Computed values

Re(0001)/w-Al0.67Sc0.33N(0001)/Re(0001) junction in short circuit, 8 cation planes thick, ordered alloy with zigzag chains of the rarer cation, hcp Re strained to fit the film, abrupt single-domain model, at the interface that the polarization points away from / r²SCAN+rVV10 (remark: not checked against measurements) / N(film)–Re(electrode) contacts per unit interface area: 21.7 per nm² / minimum d(N–Re) across the interface (film N, electrode Re): 2.28 Å / average N(film)–Re(electrode) bond length: 2.34 Å / Al(film)–Re(electrode) contacts per unit interface area: 14.5 per nm² / minimum d(Al–Re) across the interface (film Al, electrode Re): 2.63 Å / average Al(film)–Re(electrode) bond length: 2.90 Å
β-Si3N4(0001) terminated with 6.0 Cl/nm² and 6.0 NH/nm², reaction Cl* + BuSH → SBu* + HCl (BuSH = butanethiol), 1.50 nm² supercell / HSE06-D3(BJ)//r²SCAN+rVV10 (remark: not checked against measurements) / energy of the adsorbed products relative to the separated reactants: -0.09 eV / overall reaction energy, separated reactants to separated products: 0.15 eV / ΔE_des (gaseous product): 0.24 eV
freestanding (001) film of orthorhombic TiO2 (brookite, space group Pbca) with a thickness of 6 cation layers, indices defined for lattice constants 9.2, 5.4, 5.1 Å, nothing adsorbed / one-shot HSE06 on r²SCAN+rVV10 orbitals and geometries (remark: not checked against measurements; the k-mesh can miss a band edge) / average ionization potential of the two surfaces: 8.22 eV
dissociative (e,2e) reaction of gas-phase RhHCl2 leading to neutral RhCl2 and the H⁺ ion / r²SCAN-D4//ωB97X-D3(BJ) (remark: not checked against measurements; a ground state's spin is unsure) / E_th (thermochemical, 0 K): 16.17 eV
α-cristobalite SiO2(101) with 4.9 ≡Si-OH per nm² (one OH per surface Si bearing it), etch step (*O)3Si(OH) + HF(g) + HF(g) → (*O)3SiF + HF(g) + H2O(g) (HF replacing OH, with a second HF as the proton's relay), 1.63 nm² surface cell / r²SCAN+rVV10 (remark: this method missed its lab check on barriers) / barrier height measured from the adsorbed state: 0.73 eV / apparent activation barrier relative to the separated reactants: -0.45 eV / backward barrier from the adsorbed product state: 1.32 eV / overall activation energy with desorption included, taken as the largest climb from any state to a later one: 1.42 eV
ruthenium monosilicide [Pm-3m], Cl at a vacancy trap on the Si sublattice, Cl adjacent to 8 Ru and 6 Si / DFT (r2SCAN) (remark: not checked against measurements; the small cell strains the interstitial, raising its energy) / interstitial Cl–vacancy binding energy without zero-point correction (positive = attractive): 4.91 eV / E_b of interstitial Cl to the vacancy (with ZPE, E_b > 0 for attraction): 4.93 eV
Ru(0001), with a full layer of H in fcc hollows, recoil ejection of H from the surface, 1.01 nm² slab at 0 K, outermost H with 3 bonds to substrate Ru, launched at 2.982 eV along the outward normal, single run / r²SCAN molecular dynamics / displacement of H along the outward surface normal after 2.33 fs: 0.54 Å / displacement of H along the outward surface normal after 5.17 fs: 1.06 Å / displacement of H along the outward surface normal after 9.47 fs: 1.58 Å / displacement of H along the outward surface normal after 14.95 fs: 2.01 Å
carbon [Fd-3m], hafnium replacing carbon at the intrinsic stacking fault on the (111) plane, charge state 0, relative to its bulk site / HSE06 on r²SCAN geometries (VASP) (remark: not checked against measurements) / site energy ΔE in a hexagonal (ABA) stacking environment, 0.3 Å from the central plane of the planar defect: -1.023 eV / site energy ΔE in a hexagonal (ABA) stacking environment, 1.8 Å from the central plane of the planar defect: -0.145 eV
free-standing (110) film of 12 cation layers cut from zinc blende (F-43m) AlN, indices defined for lattice constants 4.4, 4.4, 4.4 Å, nothing adsorbed / r²SCAN+rVV10 (remark: not checked against measurements) / average bond length d_avg in cation layer 1 from the surface (mean of both sides of the slab): 1.801 Å / average bond length d_avg in cation layer 2 from the surface (mean of both sides of the slab): 1.885 Å / average bond length d_avg in cation layer 3 from the surface (mean of both sides of the slab): 1.894 Å / average bond length d_avg in cation layer 4 from the surface (mean of both sides of the slab): 1.889 Å / average bond length d_avg in cation layer 5 from the surface (mean of both sides of the slab): 1.889 Å / average bond length d_avg in cation layer 6 from the surface (mean of both sides of the slab): 1.889 Å
bare Si(100) p(2×2) surface with tilted dimers, N atom (in C9H24HfN3; bonded to 2 C and Hf, and to Si of the surface) of the adsorbed product of the step Hf(NEtMe)4 → Hf(NEtMe)3* + NEtMe*, surface coverage 0.85 nm⁻² / HSE06 ΔSCF on r²SCAN+rVV10 geometries (remark: not checked against measurements; the product may have lower forms) / XPS chemical shift of N 1s referenced to N bonded to 2 C and one Hf in TEMAHf vapor: 1.65 eV
freestanding (111)-oriented HfO2 thin film 5 cation layers thick, cut from the ferroelectric orthorhombic Pca2_1 phase, 1×2 slab, polar c axis, 3 added F⁻ at the positive face and as many F on O sites at the negative face per 90 Å² cell / r²SCAN+rVV10 (remark: not checked against measurements) / total energy of the corresponding bulk phase relative to the bulk m-phase (P21/c): 44.8 meV per cation / vacuum level offset ΔE_vac (positive polar face minus negative polar face): 0.72 eV / ionisation energy change ΔIE from the bare film (bulk band-edge reference, two-face average): -0.40 eV
amorphous indium gallium oxide with an atomic In:Ga ratio of 3:1, In atom (bonded to 7 O; 3.97 Å from the defect) at an O vacancy holding one H (charge +1; as H on metal; the missing O was bonded to 2 In and 1 Ga; nearest metals Ga at 1.8 Å, In at 2.6 Å, In at 2.6 Å, Ga at 2.9 Å and In at 3.6 Å) / DFT (r2SCAN) (remark: not checked against measurements; a learned potential made the glass; without the cell's charged background, about 0.2 eV higher per unit of positive charge; with the core hole its sign may differ) / initial-state In 1s core-level binding energy shift relative to the In average in the defect-free film: 0.22 eV / initial-state ΔBE(In 1s) vs. the same atom without the defect: 0.08 eV
amorphous Ga-Zn oxide (Ga:Zn = 2:1), Ga atom (bonded to 4 O; to 5 O without the defect; 2.32 Å from the defect) at an O vacancy holding one H (charge +1; as H on metal; the missing O was bonded to 3 Ga; nearest metals Ga at 1.8 Å, Ga at 2.0 Å, Ga at 2.3 Å, Zn at 3.2 Å and Ga at 3.3 Å) / LAK on r²SCAN geometries (remark: such values missed their lab check; a learned potential made the glass) / C_Q(⁷¹Ga): -12.9 MHz
monocation [Sc(C2O4)(H2O)5]⁺ in water solution, capped trigonal prismatic, singlet, ligand bound by 2 carboxyl O; ligand, in any protonation state: oxalate / ωB97M-V/SMD//B3LYP-D4 with no outer waters / highest occupied MO energy: -9.988 eV / LUMO energy level (E_LUMO, potentially a diffuse state): 0.405 eV / solvation energy ΔE_solv in implicit solvent: -565.3 kJ mol⁻¹ / electric dipole moment with respect to the center of mass: 32.53 D
boron phosphide [F-43m], In replacing B at the coherent twin interface with (111) twin plane, ortho-twin, in the 0 charge state / PBEsol on rescaled r²SCAN geometries (VASP) (remark: not checked against measurements) / segregation energy at the site closest to the fault plane (negative = bound): -0.181 eV
N(CH3)2-covered Si-terminated tetragonal WSi2(112), surface cell area 1.24 nm² / r²SCAN+rVV10//rev-vdW-DF2 (remark: not checked against measurements) / adsorbate formation energy, averaged over all adsorbates at 0.8/nm², with respect to CH4(g), NH3(g) and H2(g): 0.71 eV / adsorbate formation energy, averaged over all adsorbates at 1.6/nm², with respect to CH4(g), NH3(g) and H2(g): 0.70 eV / adsorbate formation energy, averaged over all adsorbates at 2.4/nm², with respect to CH4(g), NH3(g) and H2(g): 0.75 eV / adsorbate formation energy, averaged over all adsorbates at 3.2/nm², with respect to CH4(g), NH3(g) and H2(g): 0.78 eV / adsorbate formation energy, averaged over all adsorbates at 4.0/nm², with respect to CH4(g), NH3(g) and H2(g): 0.84 eV / adsorbate formation energy, averaged over all adsorbates at 4.8/nm², with respect to CH4(g), NH3(g) and H2(g): 0.91 eV
baddeleyite (zirconia), Ge_Zr, charge +1, spin 1/2, about C1 symmetry, nucleus: O with 1 Ge at 1.88 Å and 2 Zr at 2.15 to 2.28 Å, 2.62 Å from the atom with the most spin / r²SCAN on HSE06 geometries (remark: in a test radical the isotropic part was over 25% off the all-electron value) / ¹⁷O hyperfine coupling (A_xx + A_yy + A_zz)/3: -5.23 MHz / ¹⁷O axial hyperfine parameter b with A∥ = a + 2b: -8.13 MHz
IGZO [P2/m], V_In, cation-ordered model, 6-fold O-coordinated In site, mean neighbour distance 2.19 Å, spin moment 1 μB at charge -2 and 0 μB at charge -3 / DFT (r2SCAN) (remark: from an extrapolated curve; such barriers missed their lab check, and real ones can be far lower) / electron capture barrier from Marcus theory (initial charge state -2): 0.35 eV / classical hole capture barrier at charge -3 from the configuration coordinate diagram: 0.10 eV / ΔE_b for h⁺ capture (Marcus), initial charge state -3: 0.08 eV
Cr/1T-SnS2 monolayer with one upper-face S monovacancy (one Cr atom, no substrate) / HSE06+rVV10 on r²SCAN+rVV10 geometries (remark: the same calculation in r2SCAN+rVV10 missed its lab check; a lower state that displaces an atom of the sheet isn't counted) / binding strength at the deepest site, measured from the isolated atom (positive if bound): 3.61 eV / energy at the global minimum site vs. adatom on the pristine sheet: -0.81 eV
cubic indium phosphide [F-43m], B_P, net charge -2 per defect, number density 1 x 10^20/cm^3, scattering by free charge carriers excluded / HSE06 (partly with r²SCAN force constants) + T-matrix and Boltzmann transport (remark: the same calculation in r2SCAN missed its lab check on dopants that give free carriers) / avg. phonon-defect scattering rate (ΔM only, f = 0.5 THz): 0.0014 ns⁻¹ / avg. phonon-defect scattering rate (ΔM only, f = 1 THz): 0.026 ns⁻¹ / avg. phonon-defect scattering rate (ΔM only, f = 1.5 THz): 0.19 ns⁻¹ / avg. phonon-defect scattering rate (ΔM only, f = 2 THz): 1.0 ns⁻¹ / avg. phonon-defect scattering rate (ΔM only, f = 3 THz): 1.0 ns⁻¹
gaseous HfCpH, name: (cyclopentadienyl)hydridohafnium / binary-encounter-Bethe (BEB) theory on Hartree-Fock orbitals with an ωB97M-V threshold (remark: not checked against measurements; Hartree-Fock's electronic state may differ from DFT's; a ground state's spin is unsure; spin-contaminated; a structure keeps a stray imaginary mode) / peak electron-impact TICS: 16.8 Å² / electron energy at the peak of the ionisation cross section: 65 eV
conversion of NH3* + Br* to NH2* + HBr* on the N termination of ε-TaN(10-11) / harmonic transition-state theory on RPBE//rev-vdW-DF2 (remark: probably too high; only an estimate, as no saddle converged) / common logarithm of the rate constant of the forward reaction in s⁻¹ per site, at 200 °C and unit coverages: -5.5 / common logarithm of the rate constant of the forward reaction in s⁻¹ per site, at 300 °C and unit coverages: -2.0 / common logarithm of the rate constant of the forward reaction in s⁻¹ per site, at 400 °C and unit coverages: 0.4 / log10 of the reverse rate coefficient in s⁻¹ per surface site at 300 °C, for unit coverages of the reacting species: 11.3
Ni5Al3 [Cmmm], paired Ni and Al vacancies, cell chosen so that a < b / DFT (r2SCAN) (remark: not checked against measurements; a lower path may exist) / pressure derivative of the migration enthalpy, ∂H_m/∂p, for hops along b: 3.3 Å³ / harmonic transition state theory (hTST) attempt frequency for jumps along b: 1.3 THz / unstable-mode frequency (magnitude) at the saddle point for diffusion along the b axis: 3.4 THz
Pt5TlP [P4/mmm], r2SCAN structure / hybrid DFT (HSE06) / Sharvin conductance per unit area through the (001) plane: 0.277 ×10¹⁵ S/m² / Sharvin conductance per unit area through the (100) plane: 0.205 ×10¹⁵ S/m² / Sharvin conductance per unit area through the (110) plane: 0.222 ×10¹⁵ S/m² / Sharvin conductance per unit area through the (101) plane: 0.243 ×10¹⁵ S/m² / Sharvin conductance per unit area through the (111) plane: 0.240 ×10¹⁵ S/m²